Relaxed structures from a DFT study of MoO2Br2 adsorbed on Mo(321) precovered with 16.2 B per nm²

They can include metastable forms and reference structures, such as a clean host or a free molecule. Learned potentials proposed many of the starting structures, and made any amorphous part.

A slab (B18Br2Mo67O2), relaxed in rev-vdW-DF2 with the first 30 atoms held:
89
Lattice="9.9571 0 0 -1.9914 11.1768 0 0 0 27.5" pbc="T T F"
Mo 0 0 6
Mo 7.966 1.863 6
Mo 5.974 3.726 6
Mo 3.983 5.588 6
Mo 1.991 7.451 6
Mo 0 9.314 6
Mo 2.987 0.532 6.841
Mo 0.996 2.395 6.841
Mo 8.961 4.258 6.841
Mo 6.97 6.121 6.841
Mo 4.978 7.983 6.841
Mo 2.987 9.846 6.841
Mo 5.974 1.065 7.683
Mo 3.983 2.927 7.683
Mo 1.991 4.79 7.683
Mo 0 6.653 7.683
Mo 7.966 8.516 7.683
Mo 5.974 10.379 7.683
Mo 8.961 1.597 8.525
Mo 6.97 3.46 8.525
Mo 4.978 5.322 8.525
Mo 2.987 7.185 8.525
Mo 0.996 9.048 8.525
Mo -0.996 10.911 8.525
Mo 3.983 0.266 9.366
Mo 1.991 2.129 9.366
Mo 0 3.992 9.366
Mo 7.966 5.854 9.366
Mo 5.974 7.717 9.366
Mo 3.983 9.58 9.366
Mo 6.965 0.815 10.197
Mo 4.985 2.668 10.188
Mo 2.992 4.503 10.171
Mo 0.995 6.377 10.19
Mo -0.971 8.252 10.212
Mo 6.993 10.125 10.203
Mo 4.026 6.933 10.982
Mo 0.004 1.322 11.051
Mo 7.952 3.184 11.078
Mo 5.997 5.052 11.065
Mo 2.026 8.768 11.083
Mo 0.017 10.607 11.109
Mo 2.974 1.846 11.86
Mo 8.962 5.531 11.918
Mo 7.068 7.484 11.867
Mo 5.006 9.366 11.872
Mo 2.964 11.169 11.911
Mo 0.985 3.672 11.985
Mo 2.048 6 12.609
Mo 7.938 0.471 12.719
Mo 5.906 2.379 12.748
Mo 3.953 4.276 12.709
Mo 0.083 7.823 12.788
Mo 8.057 9.783 12.794
Mo 5.058 6.83 13.393
Mo 0.766 1.121 13.568
Mo 8.66 2.927 13.578
Mo 6.791 4.932 13.643
Mo 2.981 8.448 13.577
Mo 0.949 10.394 13.761
Mo 3.608 1.813 14.336
Mo 5.841 9.178 14.338
Mo 3.705 11.03 14.338
B 0.805 3.203 14.355
Mo -0.075 5.244 14.426
Mo 7.904 7.266 14.355
B 3.343 6.302 14.572
B 1.658 6.822 14.734
B 7.227 1.555 14.78
B 5.118 3.598 14.826
B 4.632 5.206 14.778
B 7.35 10.863 14.836
B 6.801 3.153 14.862
B 1.209 8.503 14.88
B -0.457 8.868 14.882
B 5.609 1.996 15.127
B -0.919 10.539 15.136
B 7.735 0.021 15.183
Mo 2.552 4.299 15.204
B 0.082 7.297 15.156
B 7.886 9.301 15.245
B 2.146 0.587 15.353
B 8.895 1.318 15.42
B 1.775 2.223 15.422
O 9.294 1.856 16.622
Br 8.917 4.971 16.969
Mo 0.761 3.06 17.122
Br 2.446 5.094 17.611
O 1.551 2.266 18.376

A slab (B18Br2Mo67O2), relaxed in rev-vdW-DF2 with the first 30 atoms held:
89
Lattice="9.9571 0 0 -1.9914 11.1768 0 0 0 27.5" pbc="T T F"
Mo 0 0 6
Mo 7.966 1.863 6
Mo 5.974 3.726 6
Mo 3.983 5.588 6
Mo 1.991 7.451 6
Mo 0 9.314 6
Mo 2.987 0.532 6.841
Mo 0.996 2.395 6.841
Mo 8.961 4.258 6.841
Mo 6.97 6.121 6.841
Mo 4.978 7.983 6.841
Mo 2.987 9.846 6.841
Mo 5.974 1.065 7.683
Mo 3.983 2.927 7.683
Mo 1.991 4.79 7.683
Mo 0 6.653 7.683
Mo 7.966 8.516 7.683
Mo 5.974 10.379 7.683
Mo 8.961 1.597 8.525
Mo 6.97 3.46 8.525
Mo 4.978 5.322 8.525
Mo 2.987 7.185 8.525
Mo 0.996 9.048 8.525
Mo -0.996 10.911 8.525
Mo 3.983 0.266 9.366
Mo 1.991 2.129 9.366
Mo 0 3.992 9.366
Mo 7.966 5.854 9.366
Mo 5.974 7.717 9.366
Mo 3.983 9.58 9.366
Mo 6.965 0.815 10.195
Mo 4.986 2.666 10.186
Mo 2.989 4.502 10.174
Mo 0.995 6.37 10.194
Mo -0.97 8.249 10.211
Mo 6.994 10.127 10.202
Mo 0.005 1.323 11.048
Mo 4.023 6.935 10.981
Mo 7.955 3.186 11.079
Mo 5.999 5.054 11.061
Mo 2.024 8.768 11.082
Mo 0.018 10.605 11.111
Mo 2.973 1.842 11.854
Mo 8.969 5.532 11.917
Mo 7.072 7.486 11.864
Mo 5.001 9.368 11.868
Mo 2.959 11.167 11.911
Mo 0.987 3.675 12.012
Mo 2.053 6.009 12.617
Mo 7.935 0.468 12.712
Mo 5.897 2.381 12.745
Mo 3.966 4.282 12.697
Mo 0.087 7.816 12.797
Mo 8.056 9.782 12.789
Mo 5.063 6.835 13.391
Mo 0.764 1.109 13.564
Mo 8.651 2.928 13.566
Mo 6.796 4.943 13.642
Mo 2.979 8.446 13.582
Mo 0.939 10.406 13.774
Mo 3.591 1.829 14.338
Mo 5.839 9.18 14.333
Mo 3.695 11.031 14.338
B 0.799 3.175 14.368
Mo 7.909 7.268 14.351
Mo -0.044 5.219 14.491
B 3.348 6.322 14.595
B 7.21 1.553 14.759
B 5.107 3.601 14.802
B 4.645 5.224 14.778
B 1.667 6.835 14.758
B 7.346 10.864 14.836
B 6.791 3.157 14.857
B 1.206 8.512 14.884
B -0.459 8.874 14.885
B 5.598 1.998 15.116
B 7.727 0.02 15.174
Mo 2.6 4.27 15.162
B 0.079 7.303 15.171
B 7.881 9.302 15.244
B -0.925 10.542 15.152
B 2.134 0.595 15.383
B 8.89 1.32 15.375
B 1.759 2.216 15.444
O -0.591 4.835 16.456
O 9.242 1.94 16.555
Mo 0.464 3.444 16.841
Br 2.637 4.677 17.649
Br 0.276 2.852 19.238

A slab (B18Br2Mo67O2), relaxed in rev-vdW-DF2 with the first 30 atoms held:
89
Lattice="9.9571 0 0 -1.9914 11.1768 0 0 0 27.5" pbc="T T F"
Mo 0 0 6
Mo 7.966 1.863 6
Mo 5.974 3.726 6
Mo 3.983 5.588 6
Mo 1.991 7.451 6
Mo 0 9.314 6
Mo 2.987 0.532 6.841
Mo 0.996 2.395 6.841
Mo 8.961 4.258 6.841
Mo 6.97 6.121 6.841
Mo 4.978 7.983 6.841
Mo 2.987 9.846 6.841
Mo 5.974 1.065 7.683
Mo 3.983 2.927 7.683
Mo 1.991 4.79 7.683
Mo 0 6.653 7.683
Mo 7.966 8.516 7.683
Mo 5.974 10.379 7.683
Mo 8.961 1.597 8.525
Mo 6.97 3.46 8.525
Mo 4.978 5.322 8.525
Mo 2.987 7.185 8.525
Mo 0.996 9.048 8.525
Mo -0.996 10.911 8.525
Mo 3.983 0.266 9.366
Mo 1.991 2.129 9.366
Mo 0 3.992 9.366
Mo 7.966 5.854 9.366
Mo 5.974 7.717 9.366
Mo 3.983 9.58 9.366
Mo 6.958 0.81 10.196
Mo 4.98 2.668 10.193
Mo 2.985 4.502 10.166
Mo 0.995 6.359 10.207
Mo -0.978 8.239 10.22
Mo 6.995 10.116 10.206
Mo -0.006 1.331 11.048
Mo 7.944 3.192 11.02
Mo 4.042 6.924 10.99
Mo 6.003 5.044 11.066
Mo 2.019 8.775 11.062
Mo 0.012 10.611 11.099
Mo 2.97 1.838 11.816
Mo 8.957 5.511 11.928
Mo 7.08 7.458 11.9
Mo 5.008 9.338 11.863
Mo 2.964 11.166 11.9
Mo 0.99 3.691 12.104
Mo 2.076 6.04 12.586
Mo 7.925 0.444 12.7
Mo 3.994 4.28 12.714
Mo 5.921 2.388 12.794
Mo 0.083 7.814 12.8
Mo 8.054 9.795 12.783
Mo 5.072 6.801 13.43
Mo 8.616 2.898 13.512
Mo 0.751 1.125 13.574
Mo 3 8.448 13.55
Mo 0.925 10.427 13.73
Mo 6.76 4.914 13.801
Mo 3.58 1.783 14.28
Mo 5.856 9.175 14.323
Mo 3.67 10.985 14.337
B 0.616 3.163 14.477
Mo -0.031 5.298 14.527
Mo 7.934 7.306 14.473
B 7.139 1.512 14.735
B 3.361 6.375 14.659
B 1.697 6.926 14.689
B 4.561 5.181 14.838
B 7.338 10.879 14.81
B 4.994 3.546 14.856
Mo 2.454 4.271 14.934
B 1.243 8.585 14.87
B -0.447 8.925 14.853
B 5.514 1.927 15.139
B 6.673 3.103 15.09
B -0.925 10.573 15.15
B 7.705 0.007 15.171
B 0.142 7.386 15.168
B 7.89 9.333 15.247
B 1.76 2.236 15.329
B 2.119 0.621 15.37
B 8.858 1.291 15.404
O 7.964 5.556 15.438
Mo 8.505 3.606 16.06
O 9.164 1.908 16.635
Br 0.896 4.952 17.112
Br 7.05 4.081 18.025

A slab (B18Br2Mo67O2), relaxed in rev-vdW-DF2 with the first 30 atoms held:
89
Lattice="9.9571 0 0 -1.9914 11.1768 0 0 0 27.5" pbc="T T F"
Mo 0 0 6
Mo 7.966 1.863 6
Mo 5.974 3.726 6
Mo 3.983 5.588 6
Mo 1.991 7.451 6
Mo 0 9.314 6
Mo 2.987 0.532 6.841
Mo 0.996 2.395 6.841
Mo 8.961 4.258 6.841
Mo 6.97 6.121 6.841
Mo 4.978 7.983 6.841
Mo 2.987 9.846 6.841
Mo 5.974 1.065 7.683
Mo 3.983 2.927 7.683
Mo 1.991 4.79 7.683
Mo 0 6.653 7.683
Mo 7.966 8.516 7.683
Mo 5.974 10.379 7.683
Mo 8.961 1.597 8.525
Mo 6.97 3.46 8.525
Mo 4.978 5.322 8.525
Mo 2.987 7.185 8.525
Mo 0.996 9.048 8.525
Mo -0.996 10.911 8.525
Mo 3.983 0.266 9.366
Mo 1.991 2.129 9.366
Mo 0 3.992 9.366
Mo 7.966 5.854 9.366
Mo 5.974 7.717 9.366
Mo 3.983 9.58 9.366
Mo 6.965 0.815 10.195
Mo 4.986 2.666 10.186
Mo 2.989 4.502 10.174
Mo 0.995 6.37 10.194
Mo -0.969 8.249 10.211
Mo 6.994 10.127 10.202
Mo 0.005 1.323 11.048
Mo 4.023 6.935 10.981
Mo 7.955 3.186 11.079
Mo 6 5.054 11.061
Mo 2.024 8.768 11.082
Mo 0.018 10.605 11.111
Mo 2.974 1.843 11.854
Mo 8.969 5.533 11.917
Mo 7.072 7.487 11.864
Mo 5.001 9.368 11.868
Mo 2.959 11.168 11.912
Mo 0.987 3.675 12.012
Mo 2.053 6.009 12.617
Mo 7.936 0.468 12.711
Mo 5.897 2.382 12.745
Mo 3.966 4.282 12.697
Mo 0.088 7.816 12.797
Mo 8.056 9.783 12.79
Mo 5.063 6.835 13.391
Mo 0.765 1.11 13.564
Mo 8.651 2.929 13.565
Mo 6.797 4.943 13.642
Mo 2.979 8.446 13.582
Mo 0.94 10.406 13.774
Mo 3.592 1.829 14.338
Mo 5.84 9.181 14.333
Mo 3.695 11.031 14.338
B 0.798 3.175 14.37
Mo 7.91 7.268 14.35
Mo -0.043 5.219 14.492
B 3.349 6.321 14.594
B 7.21 1.553 14.758
B 5.108 3.601 14.802
B 4.646 5.224 14.778
B 1.668 6.834 14.758
B 7.347 10.864 14.836
B 6.792 3.157 14.857
B 1.207 8.512 14.884
B -0.459 8.875 14.884
B 5.599 1.998 15.116
B 7.728 0.021 15.174
Mo 2.601 4.27 15.163
B 0.08 7.303 15.171
B 7.882 9.302 15.244
B -0.924 10.543 15.152
B 2.135 0.595 15.383
B 8.891 1.32 15.375
B 1.76 2.216 15.445
O -0.587 4.833 16.456
O 9.24 1.942 16.553
Mo 0.467 3.442 16.843
Br 2.635 4.687 17.648
Br 0.29 2.843 19.237

A slab (B18Mo66), relaxed in rev-vdW-DF2 with the first 30 atoms held:
84
Lattice="9.9571 0 0 -1.9914 11.1768 0 0 0 27.5" pbc="T T F"
Mo 0 0 6
Mo 7.966 1.863 6
Mo 5.974 3.726 6
Mo 3.983 5.588 6
Mo 1.991 7.451 6
Mo 0 9.314 6
Mo 2.987 0.532 6.841
Mo 0.996 2.395 6.841
Mo 8.961 4.258 6.841
Mo 6.97 6.121 6.841
Mo 4.978 7.983 6.841
Mo 2.987 9.846 6.841
Mo 5.974 1.065 7.683
Mo 3.983 2.927 7.683
Mo 1.991 4.79 7.683
Mo 0 6.653 7.683
Mo 7.966 8.516 7.683
Mo 5.974 10.379 7.683
Mo 8.961 1.597 8.525
Mo 6.97 3.46 8.525
Mo 4.978 5.322 8.525
Mo 2.987 7.185 8.525
Mo 0.996 9.048 8.525
Mo -0.996 10.911 8.525
Mo 3.983 0.266 9.366
Mo 1.991 2.129 9.366
Mo 0 3.992 9.366
Mo 7.966 5.854 9.366
Mo 5.974 7.717 9.366
Mo 3.983 9.58 9.366
Mo 6.959 0.81 10.188
Mo 4.984 2.659 10.188
Mo 2.983 4.506 10.176
Mo 1 6.372 10.186
Mo -0.975 8.252 10.202
Mo 6.99 10.133 10.215
Mo 4.029 6.927 10.997
Mo 0.004 1.33 11.069
Mo 7.953 3.174 11.068
Mo 6.009 5.051 11.056
Mo 2.024 8.778 11.081
Mo 0.016 10.621 11.109
Mo 2.984 1.829 11.85
Mo 8.968 5.54 11.906
Mo 7.056 7.487 11.86
Mo 5.002 9.353 11.875
Mo 2.978 11.16 11.924
Mo 1.006 3.654 12.007
Mo 2.035 6.042 12.626
Mo 7.955 0.461 12.739
Mo 3.968 4.247 12.683
Mo 0.072 7.866 12.742
Mo 5.917 2.372 12.769
Mo 8.071 9.768 12.79
Mo 5.043 6.809 13.425
Mo 0.771 1.148 13.628
Mo 8.621 3.01 13.608
Mo 2.983 8.416 13.608
Mo 6.773 4.952 13.65
Mo 0.95 10.393 13.772
Mo 3.639 1.746 14.338
Mo -0.033 5.278 14.285
Mo 5.855 9.149 14.334
Mo 7.916 7.245 14.355
Mo 3.704 10.996 14.366
B 0.612 3.183 14.615
B 3.359 6.372 14.743
B 8.852 1.216 14.836
B 7.214 1.557 14.803
B 5.081 3.572 14.802
B 4.585 5.186 14.784
B 1.692 6.792 14.844
B 7.364 10.813 14.826
B 6.772 3.171 14.887
Mo 2.5 4.275 14.851
B 1.205 8.487 14.876
B -0.451 8.852 14.857
B -0.898 10.523 15.146
B 7.739 0.001 15.173
B 5.614 1.989 15.154
B 0.08 7.261 15.174
B 7.902 9.279 15.255
B 2.13 0.607 15.391
B 1.813 2.249 15.365
